With DFT-PBEsol, we obtain for SnGeSi10 (Cm) (-3% biaxial strain in the (100) plane, other dimensions held) a calculated direct band gap of 0.620 eV.